Simulation summary

* the gas-phase abstraction Ti(CH3)Cl3 + OH → Ti(CH2)Cl3 + H2O: transition-state theory with Eckart tunneling on PW6B95-D3(BJ)//ωB97X-D3(BJ) (remark: not checked against measurements) log10 k at 100 °C (high-pressure limit, k in cm³ molecule⁻¹ s⁻¹) -11.9, log10 k at 200 °C (high-pressure limit, k in cm³ molecule⁻¹ s⁻¹) -11.9, log10 k at 300 °C (high-pressure limit, k in cm³ molecule⁻¹ s⁻¹) -11.9, log10 k at 400 °C (high-pressure limit, k in cm³ molecule⁻¹ s⁻¹) -11.9
* homogeneous gas reaction in which NbCl5 and GeH4 swap ligands to yield NbHCl4 and GeH3Cl: transition-state theory with Eckart tunneling on ωB97M-V//ωB97X-D3(BJ) (remark: not checked against measurements) log10 k at 100 °C (high-pressure limit, k in cm³ molecule⁻¹ s⁻¹) -25.3, log10 k at 200 °C (high-pressure limit, k in cm³ molecule⁻¹ s⁻¹) -22.7, log10 k at 300 °C (high-pressure limit, k in cm³ molecule⁻¹ s⁻¹) -21.0, log10 k at 400 °C (high-pressure limit, k in cm³ molecule⁻¹ s⁻¹) -19.7
* gas-phase protolysis Ti(CH3)2Cp2 + HCl → Ti(CH3)2CpCl + CpH: transition-state theory with Eckart tunneling on ωB97M-V//ωB97X-D3(BJ) (remark: this method missed its lab check on rates; a lower saddle may exist) log10 k at 100 °C (high-pressure limit, k in cm³ molecule⁻¹ s⁻¹) -32.8, log10 k at 200 °C (high-pressure limit, k in cm³ molecule⁻¹ s⁻¹) -28.6, log10 k at 300 °C (high-pressure limit, k in cm³ molecule⁻¹ s⁻¹) -25.9, log10 k at 400 °C (high-pressure limit, k in cm³ molecule⁻¹ s⁻¹) -23.9
* gas-phase protolysis NbH3Cp2 + HCOOH → NbH3(HCOO)Cp + CpH: transition-state theory with Eckart tunneling on PBE0-D3(BJ)//ωB97X-D3(BJ) (remark: the same calculation in ωB97M-V missed its lab check on rates; part of the path wasn't followed, so the barrier may be higher) log10 k at 100 °C (high-pressure limit, k in cm³ molecule⁻¹ s⁻¹) -35.1, log10 k at 200 °C (high-pressure limit, k in cm³ molecule⁻¹ s⁻¹) -30.6, log10 k at 300 °C (high-pressure limit, k in cm³ molecule⁻¹ s⁻¹) -27.7, log10 k at 400 °C (high-pressure limit, k in cm³ molecule⁻¹ s⁻¹) -25.6
* vapor-phase conversion of TaBr5 to Ta(CH3N(CH3)NH)Br4 by protonolysis with (CH3)2NNH2 (byproduct HBr): transition-state theory with Eckart tunneling on PBE0-D3(BJ)//ωB97X-D3(BJ) (remark: the same calculation in ωB97M-V missed its lab check on rates; overstated, as the saddle lies below the reactants) log10 k at 100 °C (high-pressure limit, k in cm³ molecule⁻¹ s⁻¹) -14.6, log10 k at 200 °C (high-pressure limit, k in cm³ molecule⁻¹ s⁻¹) -14.8, log10 k at 300 °C (high-pressure limit, k in cm³ molecule⁻¹ s⁻¹) -14.9, log10 k at 400 °C (high-pressure limit, k in cm³ molecule⁻¹ s⁻¹) -14.9
* the gas-phase protolysis MoO2(acac)2 + HCOOH → MoO2(HCOO)(acac) + Hacac, Hacac: acetylacetone (enol), acac: acetylacetonate: transition-state theory with Eckart tunneling on PW6B95-D3(BJ)//ωB97X-D3(BJ) (remark: the same calculation in ωB97M-V missed its lab check on rates; overstated, as the saddle lies below the reactants) log10 k at 100 °C (high-pressure limit, k in cm³ molecule⁻¹ s⁻¹) -14.7, log10 k at 200 °C (high-pressure limit, k in cm³ molecule⁻¹ s⁻¹) -14.7, log10 k at 300 °C (high-pressure limit, k in cm³ molecule⁻¹ s⁻¹) -14.8, log10 k at 400 °C (high-pressure limit, k in cm³ molecule⁻¹ s⁻¹) -14.7
* the gas-phase protolysis Rh(CH2CHCH2)(CO)2 + HBr → RhBr(CO)2 + CH3CHCH2: transition-state theory with Eckart tunneling on PW6B95-D3(BJ)//ωB97X-D3(BJ) (remark: the same calculation in ωB97M-V missed its lab check on rates) log10 k at 100 °C (high-pressure limit, k in cm³ molecule⁻¹ s⁻¹) -20.1, log10 k at 200 °C (high-pressure limit, k in cm³ molecule⁻¹ s⁻¹) -18.8, log10 k at 300 °C (high-pressure limit, k in cm³ molecule⁻¹ s⁻¹) -17.8, log10 k at 400 °C (high-pressure limit, k in cm³ molecule⁻¹ s⁻¹) -17.2
* homogeneous gas reaction in which SiBr4 and GeH4 swap ligands to yield SiHBr3 and GeH3Br: transition-state theory with Eckart tunneling on PBE0-D3(BJ)//ωB97X-D3(BJ) (remark: not checked against measurements) log10 k at 100 °C (high-pressure limit, k in cm³ molecule⁻¹ s⁻¹) -37.5, log10 k at 200 °C (high-pressure limit, k in cm³ molecule⁻¹ s⁻¹) -32.4, log10 k at 300 °C (high-pressure limit, k in cm³ molecule⁻¹ s⁻¹) -29.0, log10 k at 400 °C (high-pressure limit, k in cm³ molecule⁻¹ s⁻¹) -26.5
* gas-phase CH4 activation by Ru(PF3)4 through oxidative addition to yield RuH(CH3)(PF3)4: transition-state theory with Eckart tunneling on PBE0-D3(BJ)//ωB97X-D3(BJ) (remark: the same calculation in ωB97M-V missed its lab check on rates; may be far slower at low pressure) log10 k at 100 °C (high-pressure limit, k in cm³ molecule⁻¹ s⁻¹) -15.9, log10 k at 200 °C (high-pressure limit, k in cm³ molecule⁻¹ s⁻¹) -15.4, log10 k at 300 °C (high-pressure limit, k in cm³ molecule⁻¹ s⁻¹) -15.0, log10 k at 400 °C (high-pressure limit, k in cm³ molecule⁻¹ s⁻¹) -14.7
* protolytic elimination of HCl from Ta(CH3)3(NH2)Cl + NH3 to form Ta(CH3)3(NH2)2 in the gas phase: transition-state theory with Eckart tunneling on CCSD(T)//ωB97X-D3(BJ) (remark: the same calculation in ωB97M-V missed its lab check on rates; a lower saddle may exist; its basis overbinds saddles with such heavy atoms, so the barrier is probably too low) log10 k at 100 °C (high-pressure limit, k in cm³ molecule⁻¹ s⁻¹) -23.9, log10 k at 200 °C (high-pressure limit, k in cm³ molecule⁻¹ s⁻¹) -21.8, log10 k at 300 °C (high-pressure limit, k in cm³ molecule⁻¹ s⁻¹) -20.3, log10 k at 400 °C (high-pressure limit, k in cm³ molecule⁻¹ s⁻¹) -19.3
* the gas-phase reaction Ru(C2H5)Cp(CO)2 + SiH3NHSiH3 → Ru(N(SiH3)2)Cp(CO)2 + C2H6, second reactant: a molecular model of an imide bridge; surface modeled: silicon nitride: transition-state theory with Eckart tunneling on r²SCAN-D4//ωB97X-D3(BJ) (remark: not checked against measurements; one step's saddle wasn't found in DFT) log10 k at 100 °C (high-pressure limit, k in cm³ molecule⁻¹ s⁻¹) -42.4, log10 k at 200 °C (high-pressure limit, k in cm³ molecule⁻¹ s⁻¹) -36.8, log10 k at 300 °C (high-pressure limit, k in cm³ molecule⁻¹ s⁻¹) -33.0, log10 k at 400 °C (high-pressure limit, k in cm³ molecule⁻¹ s⁻¹) -30.4
* gas-phase SiH2Cl2 activation by Pt(CH3)2(CO) through oxidative addition to yield Pt(SiH2Cl)(CH3)2Cl(CO): transition-state theory with Eckart tunneling on CCSD(T)//ωB97X-D3(BJ) (remark: the same calculation in ωB97M-V missed its lab check on rates; overstated, as the saddle lies below the reactants; may be far slower at low pressure; its basis overbinds saddles with such heavy atoms, so the barrier is probably too low) log10 k at 100 °C (high-pressure limit, k in cm³ molecule⁻¹ s⁻¹) -13.5, log10 k at 200 °C (high-pressure limit, k in cm³ molecule⁻¹ s⁻¹) -13.9, log10 k at 300 °C (high-pressure limit, k in cm³ molecule⁻¹ s⁻¹) -14.2, log10 k at 400 °C (high-pressure limit, k in cm³ molecule⁻¹ s⁻¹) -14.3
* formation of Nb(CH3)3Cl and CH3Cl from Nb(CH3)3Cl2 and CH3 via gas-phase abstraction: transition-state theory with Eckart tunneling on PBE0-D3(BJ)//ωB97X-D3(BJ) (remark: not checked against measurements) log10 k at 100 °C (high-pressure limit, k in cm³ molecule⁻¹ s⁻¹) -19.3, log10 k at 200 °C (high-pressure limit, k in cm³ molecule⁻¹ s⁻¹) -17.9, log10 k at 300 °C (high-pressure limit, k in cm³ molecule⁻¹ s⁻¹) -16.9, log10 k at 400 °C (high-pressure limit, k in cm³ molecule⁻¹ s⁻¹) -16.2
* the gas-phase protolysis TaH3Cp2 + HBr → TaH2Cp2Br + H2: transition-state theory with Eckart tunneling on r²SCAN-D4//ωB97X-D3(BJ) (remark: the same calculation in ωB97M-V missed its lab check on rates) log10 k at 100 °C (high-pressure limit, k in cm³ molecule⁻¹ s⁻¹) -19.6, log10 k at 200 °C (high-pressure limit, k in cm³ molecule⁻¹ s⁻¹) -18.0, log10 k at 300 °C (high-pressure limit, k in cm³ molecule⁻¹ s⁻¹) -17.0, log10 k at 400 °C (high-pressure limit, k in cm³ molecule⁻¹ s⁻¹) -16.2
* the gas-phase oxidative addition Rh(Me-amd)(CO)2 + N2H4 → Rh(Me-amd)(NH2)2(CO)2, Me-amd: N,N'-dimethylacetamidinate: transition-state theory with Eckart tunneling on PBE0-D3(BJ)//ωB97X-D3(BJ) (remark: the same calculation in ωB97M-V missed its lab check on rates; spin-contaminated; may be far slower at low pressure) log10 k at 100 °C (high-pressure limit, k in cm³ molecule⁻¹ s⁻¹) -43.5, log10 k at 200 °C (high-pressure limit, k in cm³ molecule⁻¹ s⁻¹) -37.5, log10 k at 300 °C (high-pressure limit, k in cm³ molecule⁻¹ s⁻¹) -33.5, log10 k at 400 °C (high-pressure limit, k in cm³ molecule⁻¹ s⁻¹) -30.7
* the gas-phase addition Nb((CH3)3CN)(N(CH3)2)3 + SiH2Cl2 → Nb(SiH2ClNC(CH3)3)(N(CH3)2)3Cl: transition-state theory with Eckart tunneling on PBE0-D3(BJ)//ωB97X-D3(BJ) (remark: not checked against measurements; a far lower saddle may exist; overstated, as the saddle lies below the reactants; may be far slower at low pressure) log10 k at 100 °C (high-pressure limit, k in cm³ molecule⁻¹ s⁻¹) -15.4, log10 k at 200 °C (high-pressure limit, k in cm³ molecule⁻¹ s⁻¹) -15.6, log10 k at 300 °C (high-pressure limit, k in cm³ molecule⁻¹ s⁻¹) -15.6, log10 k at 400 °C (high-pressure limit, k in cm³ molecule⁻¹ s⁻¹) -15.7
* formation of RhCl2 and GeH3Cl from RhCl3 and GeH3 via gas-phase abstraction: transition-state theory with Eckart tunneling on ωB97M-V//ωB97X-D3(BJ) (remark: not checked against measurements; in ωB97M-V at 300 °C it's limited by collisions, so only an upper bound; a ground state's spin is unsure; needs a change of spin, so may be far slower; overstated, as the saddle lies below the reactants) log10 k (100 °C, doublet channel, high-pressure limit, k in cm³ molecule⁻¹ s⁻¹) -9.5, log10 k (200 °C, doublet channel, high-pressure limit, k in cm³ molecule⁻¹ s⁻¹) -9.5, log10 k (300 °C, doublet channel, high-pressure limit, k in cm³ molecule⁻¹ s⁻¹) -9.4, log10 k (400 °C, doublet channel, high-pressure limit, k in cm³ molecule⁻¹ s⁻¹) -9.4
* homogeneous gas reaction in which Pt(CH2CHCH2)2 and AlH3 swap ligands to yield PtH(CH2CHCH2) and AlH2(CH2CHCH2): transition-state theory with Eckart tunneling on ωB97M-V//ωB97X-D3(BJ) (remark: not checked against measurements; in ωB97M-V at 300 °C it's limited by the products' separation, so only an upper bound; a lower saddle may exist; overstated, as the saddle lies below the reactants; the pair may be trapped as a complex) log10 k at 100 °C (high-pressure limit, k in cm³ molecule⁻¹ s⁻¹) -18.2, log10 k at 200 °C (high-pressure limit, k in cm³ molecule⁻¹ s⁻¹) -15.7, log10 k at 300 °C (high-pressure limit, k in cm³ molecule⁻¹ s⁻¹) -14.0, log10 k at 400 °C (high-pressure limit, k in cm³ molecule⁻¹ s⁻¹) -12.9
* protolytic elimination of HN(CH3)2 from SiH3N(CH3)2 + CH3C(O)OH to form SiH3OC(CH3)(O) in the gas phase: transition-state theory with Eckart tunneling on PW6B95-D3(BJ)//ωB97X-D3(BJ) (remark: the same calculation in ωB97M-V missed its lab check on rates; overstated, as the saddle lies below the reactants) log10 k at 100 °C (high-pressure limit, k in cm³ molecule⁻¹ s⁻¹) -13.2, log10 k at 200 °C (high-pressure limit, k in cm³ molecule⁻¹ s⁻¹) -13.7, log10 k at 300 °C (high-pressure limit, k in cm³ molecule⁻¹ s⁻¹) -14.0, log10 k at 400 °C (high-pressure limit, k in cm³ molecule⁻¹ s⁻¹) -14.1
* gas-phase protolysis MoHCp(CO)3 + HCOOH → MoH(HCOO)(CO)3 + CpH: transition-state theory with Eckart tunneling on ωB97M-V//ωB97X-D3(BJ) (remark: this method missed its lab check on rates) log10 k at 100 °C (high-pressure limit, k in cm³ molecule⁻¹ s⁻¹) -39.6, log10 k at 200 °C (high-pressure limit, k in cm³ molecule⁻¹ s⁻¹) -34.5, log10 k at 300 °C (high-pressure limit, k in cm³ molecule⁻¹ s⁻¹) -31.1, log10 k at 400 °C (high-pressure limit, k in cm³ molecule⁻¹ s⁻¹) -28.6
* the gas-phase protolysis WOCl4 + HBr → WOBrCl3 + HCl: transition-state theory with Eckart tunneling on ωB97M-V//ωB97X-D3(BJ) (remark: this method missed its lab check on rates) log10 k at 100 °C (high-pressure limit, k in cm³ molecule⁻¹ s⁻¹) -19.8, log10 k at 200 °C (high-pressure limit, k in cm³ molecule⁻¹ s⁻¹) -18.4, log10 k at 300 °C (high-pressure limit, k in cm³ molecule⁻¹ s⁻¹) -17.5, log10 k at 400 °C (high-pressure limit, k in cm³ molecule⁻¹ s⁻¹) -16.8
* formation of YCl2 and SiCl4 from YCl3 and SiCl3 via gas-phase abstraction: transition-state theory with Eckart tunneling on PW6B95-D3(BJ)//ωB97X-D3(BJ) (remark: not checked against measurements; in ωB97M-V at 300 °C it's limited by the products' separation, so only an upper bound; overstated, as the saddle lies below the reactants) log10 k at 100 °C (high-pressure limit, k in cm³ molecule⁻¹ s⁻¹) -18.8, log10 k at 200 °C (high-pressure limit, k in cm³ molecule⁻¹ s⁻¹) -17.0, log10 k at 300 °C (high-pressure limit, k in cm³ molecule⁻¹ s⁻¹) -15.7, log10 k at 400 °C (high-pressure limit, k in cm³ molecule⁻¹ s⁻¹) -14.9
* protolytic elimination of HF from SiF4 + PH3 to form PH2SiF3 in the gas phase: transition-state theory with Eckart tunneling on r²SCAN-D4//ωB97X-D3(BJ) (remark: the same calculation in ωB97M-V missed its lab check on rates) log10 k at 100 °C (high-pressure limit, k in cm³ molecule⁻¹ s⁻¹) -43.0, log10 k at 200 °C (high-pressure limit, k in cm³ molecule⁻¹ s⁻¹) -36.7, log10 k at 300 °C (high-pressure limit, k in cm³ molecule⁻¹ s⁻¹) -32.5, log10 k at 400 °C (high-pressure limit, k in cm³ molecule⁻¹ s⁻¹) -29.5
* gas-phase ligand exchange Ni(allyl)Cp + SiCl(CH3)3 = NiClCp + Si(CH2CHCH2)(CH3)3: transition-state theory with Eckart tunneling on PW6B95-D3(BJ)//ωB97X-D3(BJ) (remark: not checked against measurements; needs a change of spin, so may be far slower; a path in another spin may be far faster) log10 k (k in cm³ molecule⁻¹ s⁻¹, 100 °C, triplet path, high-pressure limit) -34.0, log10 k (k in cm³ molecule⁻¹ s⁻¹, 200 °C, triplet path, high-pressure limit) -29.9, log10 k (k in cm³ molecule⁻¹ s⁻¹, 300 °C, triplet path, high-pressure limit) -27.2, log10 k (k in cm³ molecule⁻¹ s⁻¹, 400 °C, triplet path, high-pressure limit) -25.3
* the gas-phase protolysis Ta(CH3)3Cl2 + HBr → Ta(CH3)3BrCl + HCl: transition-state theory with Eckart tunneling on CCSD(T)//ωB97X-D3(BJ) (remark: the same calculation in ωB97M-V missed its lab check on rates; its basis overbinds saddles with such heavy atoms, so the barrier is probably too low) log10 k at 100 °C (high-pressure limit, k in cm³ molecule⁻¹ s⁻¹) -21.2, log10 k at 200 °C (high-pressure limit, k in cm³ molecule⁻¹ s⁻¹) -19.6, log10 k at 300 °C (high-pressure limit, k in cm³ molecule⁻¹ s⁻¹) -18.4, log10 k at 400 °C (high-pressure limit, k in cm³ molecule⁻¹ s⁻¹) -17.6
* the gas-phase protolysis WClF5 + HCl → WCl2F4 + HF: transition-state theory with Eckart tunneling on PBE0-D3(BJ)//ωB97X-D3(BJ) (remark: the same calculation in ωB97M-V missed its lab check on rates) log10 k at 100 °C (high-pressure limit, k in cm³ molecule⁻¹ s⁻¹) -27.3, log10 k at 200 °C (high-pressure limit, k in cm³ molecule⁻¹ s⁻¹) -24.3, log10 k at 300 °C (high-pressure limit, k in cm³ molecule⁻¹ s⁻¹) -22.3, log10 k at 400 °C (high-pressure limit, k in cm³ molecule⁻¹ s⁻¹) -20.9
* the gas-phase oxygen transfer RuCl2(CO)2 + N2O → RuOCl2(CO)2 + N2: transition-state theory with Eckart tunneling on PBE0-D3(BJ)//ωB97X-D3(BJ) (remark: the same calculation in ωB97M-V missed its lab check on rates; a far lower saddle may exist) log10 k at 100 °C (high-pressure limit, k in cm³ molecule⁻¹ s⁻¹) -28.6, log10 k at 200 °C (high-pressure limit, k in cm³ molecule⁻¹ s⁻¹) -25.3, log10 k at 300 °C (high-pressure limit, k in cm³ molecule⁻¹ s⁻¹) -23.1, log10 k at 400 °C (high-pressure limit, k in cm³ molecule⁻¹ s⁻¹) -21.6
* homogeneous gas reaction in which SiCl3CH2CH3 and Zn(C2H5)2 swap ligands to yield SiCl2(CH2CH3)2 and Zn(C2H5)Cl: transition-state theory with Eckart tunneling on PW6B95-D3(BJ)//ωB97X-D3(BJ) (remark: not checked against measurements) log10 k at 100 °C (high-pressure limit, k in cm³ molecule⁻¹ s⁻¹) -28.4, log10 k at 200 °C (high-pressure limit, k in cm³ molecule⁻¹ s⁻¹) -25.9, log10 k at 300 °C (high-pressure limit, k in cm³ molecule⁻¹ s⁻¹) -24.2, log10 k at 400 °C (high-pressure limit, k in cm³ molecule⁻¹ s⁻¹) -23.0
* the gas-phase protolysis MoOCl4 + CH3CH2OH → MoO(CH3CH2O)Cl3 + HCl: transition-state theory with Eckart tunneling on CCSD(T)//ωB97X-D3(BJ) (remark: the same calculation in ωB97M-V missed its lab check on rates; its basis overbinds saddles with such heavy atoms, so the barrier is probably too low) log10 k at 100 °C (high-pressure limit, k in cm³ molecule⁻¹ s⁻¹) -15.0, log10 k at 200 °C (high-pressure limit, k in cm³ molecule⁻¹ s⁻¹) -14.9, log10 k at 300 °C (high-pressure limit, k in cm³ molecule⁻¹ s⁻¹) -14.9, log10 k at 400 °C (high-pressure limit, k in cm³ molecule⁻¹ s⁻¹) -14.8
* protolytic elimination of HI from TiClI3 + HCl to form TiCl2I2 in the gas phase: transition-state theory with Eckart tunneling on ωB97M-V//ωB97X-D3(BJ) (remark: this method missed its lab check on rates) log10 k at 100 °C (high-pressure limit, k in cm³ molecule⁻¹ s⁻¹) -21.3, log10 k at 200 °C (high-pressure limit, k in cm³ molecule⁻¹ s⁻¹) -19.4, log10 k at 300 °C (high-pressure limit, k in cm³ molecule⁻¹ s⁻¹) -18.1, log10 k at 400 °C (high-pressure limit, k in cm³ molecule⁻¹ s⁻¹) -17.2
* gas-phase reaction Si(CH3)3(NHSi(CH3)3) + SiCl(OSiH3)3 → SiCl(CH3)3 + Si(CH3)3(NHSi(OSiH3)3), second reactant: a molecular model of a chloride; surface modeled: silica: transition-state theory with Eckart tunneling on PBE0-D3(BJ)//ωB97X-D3(BJ) (remark: not checked against measurements; part of the path wasn't followed, so the barrier may be higher) log10 k at 100 °C (high-pressure limit, k in cm³ molecule⁻¹ s⁻¹) -29.6, log10 k at 200 °C (high-pressure limit, k in cm³ molecule⁻¹ s⁻¹) -27.3, log10 k at 300 °C (high-pressure limit, k in cm³ molecule⁻¹ s⁻¹) -25.7, log10 k at 400 °C (high-pressure limit, k in cm³ molecule⁻¹ s⁻¹) -24.6
* homogeneous gas reaction in which IrCl(CO)3 and Si2H6 swap ligands to yield IrH(CO)3 and SiH3SiH2Cl: transition-state theory with Eckart tunneling on r²SCAN-D4//ωB97X-D3(BJ) (remark: not checked against measurements) log10 k at 100 °C (high-pressure limit, k in cm³ molecule⁻¹ s⁻¹) -19.7, log10 k at 200 °C (high-pressure limit, k in cm³ molecule⁻¹ s⁻¹) -18.7, log10 k at 300 °C (high-pressure limit, k in cm³ molecule⁻¹ s⁻¹) -18.1, log10 k at 400 °C (high-pressure limit, k in cm³ molecule⁻¹ s⁻¹) -17.6